Calculated properties

We ran DFT-PBEsol on the (100) surface plane of Ca-Cd-Bi compound Ca2CdBi2 (Cmc2_1) (4.7 Å film) and found that its electron affinity is 3.83 eV.
When TlSbTeO6 (11-20) (P312) (7.9 Å film) is calculated with EV93, the electron affinity is 4.31 eV.
We ran TPSS on strontium tellurate (010) (P2/c) (12.1 Å film) and found that its electron affinity is 3.06 eV.
When the (100) surface plane of Na2CdTiO4 (sodium cadmium titanium oxide) (I-4) (10.2 Å film) is calculated with DFT-PBEsol, the electron affinity is 3.61 eV.
When the (110) surface plane of CsKPdH2 (cesium potassium palladium hydride) (I4mm) (6.0 Å film) is calculated with TPSS, the electron affinity is 1.28 eV.
When Li_Zn in a sheet of zinc molybdate (1 in 6) is calculated with DFT-HSE06 (remark: doubtful), the electron affinity is 8.68 eV.
When a sheet of orthorhombic SiAs2 (Pbam) (2 layers) is calculated with r2SCAN+D3(BJ), the electron affinity is 3.90 eV.
We ran r2SCAN+D3(BJ) on the (100) surface of MgCd2S3 (Cmc21) (6.1 Å film) and found that its electron affinity is 3.58 eV.
We ran DFT (LDA) on the (101) surface plane of LaAuO (lanthanum gold oxide) (P4/nmm) (14.1 Å film) and found that its electron affinity is 3.83 eV.
When a (010)-cut slab of silicon disulfide (about 12 Å thick, with Te for the outermost S) is calculated with TASK, the electron affinity is 3.57 eV.
We ran WC on a (11-20)-cut slab of Ga4BP4Sb (about 8 Å thick (on the ordered crystal's own axes), with As for the outermost P) and found that its electron affinity is 4.19 eV.
We ran r2SCAN+rVV10+SOC on a 2D slab of NbPo2H (R3m) (3 layers) (remark: doubtful) and found that its electron affinity is 3.61 eV.
We ran PBEsol+D3(BJ) on Br_I in a sheet of TlCaTeI (1 in 9) (remark: doubtful) and found that its electron affinity is 3.60 eV.
When a sheet of NbS2F2 (P-1) (2 layers) is calculated with HSE06+D3, the electron affinity is 3.30 eV.
We ran DFT-HSE06 on the (111) surface plane of Rb2ZrBr6 (rubidium zirconium bromide) (Fm-3m) (6.1 Å film) and found that its electron affinity is 3.11 eV.
When the (11-20) surface of SrGaSiH (P3m1) (4.2 Å film) is calculated with DFT (LDA), the electron affinity is 3.42 eV.
We ran DFT-r2SCAN on a 2D slab of VTeSe4 and found that its electron affinity is 5.06 eV.
We ran HSE12s on the (110) surface plane of MnSn4Te5 (manganese tin telluride) (I4) (20.7 Å film) (remark: not the ground state) and found that its electron affinity is 3.90 eV.
When the (11-20) surface of Cr2InCl6 (P-31m) (12.4 Å film) is calculated with DFT-HSE06, the electron affinity is 5.42 eV.
When a sheet of CoO8Cl2 (R-3) (2 layers) is calculated with r2SCAN+rVV10, the electron affinity is 5.83 eV.
When the (100) surface plane of CsTl2NbTe4 (cesium thallium niobium telluride) (I-42m) (20.5 Å film) is calculated with DFT-r2SCAN, the electron affinity is 3.92 eV.
When SnPbSTe (010) (Cm) (6.4 Å film) is calculated with r2SCAN+rVV10, the electron affinity is 3.92 eV.
We ran GAM on the (001) surface of Y2OS2 (P21/c) (13.4 Å film) and found that its electron affinity is 3.38 eV.
We ran DFT-PBEsol on InZnNO (010) (Pmc2_1) (5.8 Å film) (remark: doubtful: the cells may differ in a second way, such as a distortion that only some of them made, so their differences needn't come from the stated change) and found that its electron affinity is 4.69 eV.